compound, symmetry, system, theory, remark, result
non-crystalline InGaZnO4 formed by cooling at 270 kelvin per picosecond, -, "Ga atom (bonded to 4 O at 1.82 to 1.90 Å) (the lower in coupling of 2 such), defect-free, quenched sample 6", HSE06 on r2SCAN geometries, such values missed their lab check; a learned potential made the glass, gallium-71 quadrupolar coupling C_Q -20.2 MHz
a free-standing (001) film of 6 cation layers cut from monoclinic (P21/c) HfO2, -, "at +1.5% biaxial strain, bare", HSE06 on r2SCAN+rVV10 geometries, this method missed its lab check; the k-mesh can miss a band edge, ionisation energy from the bulk band edge (mean of both faces) 8.38 eV
"zinc-blende-type AlN alloyed with Ge, with cation-site fractions of 12.5% Ge and 4.17% compensating vacancies", -, "stress-free, one quasi-random Al40Ge6N48 cell", r2SCAN+rVV10, -, effective coordination number (ECN) of Al 3.9; average bond distance of Al to its bonded neighbors 1.886 Å; effective coordination number (ECN) of Ge 3.9; average bond distance of Ge to its bonded neighbors 1.864 Å; effective coordination number (ECN) of N 3.8; average bond distance of N to its bonded neighbors 1.884 Å
Ti(NH)F4 adsorbed on N/Ti-terminated TiN(100), -, -, RPBE//rev-vdW-DF2, the same calculation in rev-vdW-DF2 missed its lab check, "E_f (vs. Ti(s), HF(g), NH3(g), H2(g)) -7.34 eV"
"H-transfer step from adsorbed CCHCHCCHCHCH2CO to the Rh(211) surface, CCHCHCCHCHCH2CO* → CCHCHCCHCHCHCO* + H*", -, -, r2SCAN+rVV10//rev-vdW-DF2, the same calculation in rev-vdW-DF2 missed its lab check; the slab's lower magnetic state isn't used, activation energy from the adsorbed reactant 0.73 eV
bare Cu(111) surface, -, "F atom (bonded to C) of intact adsorbed CF, coverage 1.14 per nm²", RPBE ΔSCF on r2SCAN+rVV10 geometries, "its lab check passed, but had no case like this", BE(F 1s) relative to the Fermi edge with single-line experimental calibration 685.97 eV
"thermal ALD of RhAl on Al/Rh-terminated RhAl(110) from [RhCl(PF3)2]2, then Al(N(CH3)2)3, then H2", -, "doses: 10 Pa for 2 s then 100 Pa for 10 s then 100 Pa for 10 s, with 5 s purges", a mean-field microkinetic model on rev-vdW-DF2 (worse than guessing on published processes), "this model missed its lab check; growth from the precursor alone may be false; unlimited, CVD-like growth from an endless supply of gas, with solid Rh2P favoured", net growth per cycle (GPC) of Al at 300 °C 35 atoms/nm²; net growth per cycle (GPC) of Rh at 300 °C 32 atoms/nm²
gaseous InFI2, -, -, RPBE//r2SCAN+rVV10, only r2SCAN+rVV10 has a lab check's verdict, "ΔE for 2 monomers → dimer, per dimer -1.27 eV"
InP (indium phosphide), -, "P interstitial, charge 0, spin 1/2, about Cs symmetry, nucleus: In with 4 P at 2.52 to 2.57 Å, 4.12 Å from the atom with the most spin", r2SCAN on HSE06 geometries, the isotropic part lacks core polarization; in a test radical the isotropic part was over 25% off the all-electron value, Fermi contact hyperfine parameter a of ¹¹⁵In -42.9 MHz; anisotropic ¹¹⁵In hyperfine interaction constant b (A∥ = a + 2b) -2.10 MHz
CoSi2 (cobalt disilicide), #225, "vacancy-mediated Ru diffusion, on Co's site, paired with a vacancy of Co, rich limits set by the pure elements or spontaneous vacancies, ignoring other compounds", DFT (r2SCAN), this method missed its lab check; an upper bound; diffusion in real samples may be far faster, activation energy for diffusion including vacancy formation in the cobalt-rich limit 4.20 eV; activation energy for diffusion including vacancy formation in the silicon-rich limit 2.97 eV
SiO2 (silica), #152, "α-quartz structure, in tension along [0001], other stresses relaxed", DFT (r2SCAN), -, interatomic distance of the most elongated Si-O neighbor pair at 12.5% strain in tension 1.622 Å; interatomic distance of the most elongated Si-O neighbor pair at 13.8% strain in tension 1.625 Å; interatomic distance of the most elongated Si-O neighbor pair at 15% strain in tension 1.627 Å; interatomic distance of the most elongated Si-O neighbor pair at 17.5% strain in tension 1.633 Å; interatomic distance of the most elongated Si-O neighbor pair at 20% strain in tension 1.639 Å; interatomic distance of the most elongated Si-O neighbor pair at 22.5% strain in tension 1.647 Å
bare Ir(111), -, "F atom (bonded to N; one of 3 alike) of intact adsorbed NF3, coverage 0.98 per nm²", r2SCAN+rVV10, "at best metastable, as a reacted form is lower", F–N bond length 1.40 Å; height relative to the topmost heavy atom of the surface before adsorption 2.8 Å
Nb5Si3B, P63/mcm, r2SCAN structure, LAK, -, "a-axis ρ₀λ figure of merit in the constant-mean-free-path approximation 17.9 ×10⁻¹⁶ Ω m²; product of bulk resistivity and electron mean free path for current along c, with constant mean free path 14.2 ×10⁻¹⁶ Ω m²; resistivity scaling figure of merit ρλ (constant-λ approximation, from orientation-averaged σ) 16.4 ×10⁻¹⁶ Ω m²"
beta-Si3N4, P63/m, "Mg on Si's site next to Ti on Si's site, charge -2, C1 symmetry, local vibrational mode: the highest of 4, mostly of atoms other than the defect's Mg", PBEsol at r2SCAN's lattice, -, harmonic vibrational wavenumber 1188 1/cm
reaction GaCl(OH)(g) + e⁻ → GaCl⁺(g) + OH(g) + 2e⁻, -, -, B2GP-PLYP-D3(BJ)//ωB97X-D3(BJ), not checked against measurements, reaction threshold energy from thermochemistry at 0 K 11.92 eV
HfZrO4, Cmmm, Au on Zr's site, hybrid DFT (HSE06), "spin-orbit coupling matters here, and is left out; less sure for a partly filled d or f shell; the host's gap may be too narrow", charge-state transition level (−1/+1) referenced to the VBM 1.76 eV; charge-state transition level (−1/+1) under the CBM 3.55 eV; charge-state transition level (−2/−1) referenced to the VBM 2.81 eV; charge-state transition level (−2/−1) under the CBM 2.51 eV; charge-state transition level (−3/−2) referenced to the VBM 3.48 eV; charge-state transition level (−3/−2) under the CBM 1.84 eV
"Al(CH3)2Cl* → Al(CH3)Cl* + CH3* on CH3-precovered, Al-terminated θ-CuAl2(001) (6.8 CH3/nm²)", -, 1.46 nm² cell, optB88-vdW//rev-vdW-DF2, "the same calculation in rev-vdW-DF2 missed its lab check on clean surfaces' barriers; the surface itself rearranges; the layer rearranges into a higher form than its reference, and a lower one may exist; it binds differently on the clean surface", "ΔΔE_TS (covered − clean, each vs. gas phase) 1.73 eV"
pristine Mo(110), -, "one impact of a neutral 5 eV H atom, incident along the normal, on a line that passes 0.87 Å from Mo at the top and 0.84 Å from Mo 2.1 Å below the top, slab at 0 K, depths below the host's highest atom, negative above it", r2SCAN molecular dynamics, "the total energy wasn't well conserved; one trajectory, not a mean; leaves out the loss to the electrons, which may be larger", slab KE at t = 75.2 fs 0.05 eV
NbI(ads) + H(ads) → Nb(ads) + HI(ads) on Si-terminated NbSi2(10-12), -, -, harmonic transition-state theory on optB88-vdW//rev-vdW-DF2, the same calculation in rev-vdW-DF2 missed its lab check on barriers, "log10(k_f/s⁻¹) at 200 °C, per site at unit coverages -13.2; log10(k_f/s⁻¹) at 300 °C, per site at unit coverages -8.5; log10(k_f/s⁻¹) at 400 °C, per site at unit coverages -5.2"
phenol adsorbed on bare Co(0001), -, "coverage 1.19 per nm², intact", r2SCAN+rVV10, -, net QTAIM charge of the adsorbate -0.49 e; ΔΦ -1.27 eV; unsigned net spin moment of the adsorbate by Hirshfeld population analysis 0.26 μ_B
a-InGaZnO (In:Ga:Zn = 3:1:2), -, "O vacancy (charge +1; the missing O was bonded to 2 In, 1 Ga and 1 Zn; nearest metals Ga at 1.8 Å, In at 2.2 Å, In at 2.6 Å, Zn at 2.7 Å and Ga at 3.7 Å)", HSE06 on r2SCAN geometries, not checked against measurements; a learned potential made the glass; it may ionize in a larger cell; this form is never the stable one in HSE06, "rms width of the whole ESR spectrum from In, Ga and H hyperfine coupling 109.0 mT; overall ESR hyperfine broadening from In, Ga and H nuclei (standard deviation σ, single dominant nucleus excluded) 21.0 mT; normalized participation ratio of the spin density (~170-atom cell) 0.026"
amorphous In-Ga-Zn oxide (In:Ga:Zn = 5:1:6), -, "In atom (neighbours O at 2.12, 2.17, 2.18, 2.18, 2.24 and 2.24 Å; nearest metal Zn at 2.88 Å; 3.36 Å from the defect) at interstitial H (charge 0; as H on metal; nearest metals Zn at 1.7 Å, In at 2.5 Å, Zn at 3.1 Å, In at 3.1 Å and In at 3.3 Å)", HSE06 on r2SCAN geometries, a learned potential made the glass; the structure isn't a minimum in HSE06; this form is never the stable one in HSE06, s-projected atomic spin population (PAW sphere) -0.002 electrons; p spin population ρ_p inside the atom's PAW sphere -0.002 electrons; d component of the site-projected spin magnetisation (PAW sphere) 0.000 electrons
an antiparallel bilayer of PtS2 in AbC CbA stacking, -, "at -4% biaxial strain, sites lettered from the bottom, anions in capitals", r2SCAN+rVV10, not checked against measurements, total energy relative to the AbC AcB stacking 74.10 meV per unit cell; interlayer distance between facing atomic planes 3.743 Å
TiSi2 (titanium disilicide), #70, "W replacing Ti at a stacking fault with (001) fault plane, with a shift of 1/4[110], axes b < a < c", RPBE on r2SCAN geometries, not checked against measurements, segregation energy at the site closest to the fault plane (negative = bound) -0.082 eV